Calculated properties

ordered Hf₀.₂₅Zr₀.₇₅N in P-3m1 by PBEsol => resistivity at 300 K of a square wire 8 nm wide 28.4 μΩ cm
Zr₄AlN₂ in Cmcm by PBEsol => resistivity at 300 K of a square wire 8 nm wide 26.0 μΩ cm
V in Im-3m by PBEsol => resistivity at 300 K of a square wire 8 nm wide 26.6 μΩ cm
Hf₅TaC₆ in C2/m by PBEsol => resistivity at 300 K of a square wire 8 nm wide 35.8 μΩ cm
LiTiPd₆ in Fm-3m by PBEsol => resistivity at 300 K of a square wire 8 nm wide 30.3 μΩ cm
WRu₃ in P6₃/mmc by PBEsol => resistivity at 300 K of a square wire 8 nm wide 19.7 μΩ cm
fcc Ca by PBEsol => resistivity at 300 K of a square wire 8 nm wide 32.3 μΩ cm
CrB-type VB by PBEsol => resistivity at 300 K of a square wire 8 nm wide 20.4 μΩ cm
MgZr₄N₅ in I4/m by PBEsol => resistivity at 300 K of a square wire 8 nm wide 15.9 μΩ cm
CaZnSi in P63/mmc by PBEsol => resistivity at 300 K of a square wire 8 nm wide 126.1 μΩ cm
YSc₂O₄ in Cmcm by PBEsol => resistivity at 300 K of a square wire 8 nm wide 33.1 μΩ cm
Sr₂ZnAl₇ in P4mm by PBEsol => resistivity at 300 K of a square wire 8 nm wide 31.6 μΩ cm